Simulation summary

| Crystal | Case | Theory | Remark | Electron trapping cross-section at 300 K, direct multiphonon mechanism, trap charge +1 before capture [cm²] | Electron trapping cross-section at 150 K, direct multiphonon mechanism, trap charge +1 before capture [cm²] | Electron trapping cross-section at 450 K, direct multiphonon mechanism, trap charge +1 before capture [cm²] | Direct multiphonon rate coefficient for electron capture at T = 300 K into the defect with initial charge q = +1 [cm³/s] | E_σ for electron capture near 300 K, initial charge state q = +1 [eV] |
|---|---|---|---|---|---|---|---|---|
| monoclinic gallia | W at the Ga position, 6-fold O-coordinated Ga site, mean distance 2.00 Å, total magnetic moment 2 μB for q = +1 and 3 μB for q = 0 | HSE06 + one-dimensional multiphonon theory | the carrier changes its orbital on the way; other routes probably dominate; such values missed their lab check badly, and real capture can be far faster | 3.4e-16 | 1.2e-16 | 7.8e-16 | 7.7e-09 | 0.06 |